Mn7O8 (Fm-3m)
functional: r2SCAN+U, Reuss's bound at 300 K
Reuss-averaged bulk modulus at room temperature from r2SCAN with a Hubbard U correction: 141.1 GPa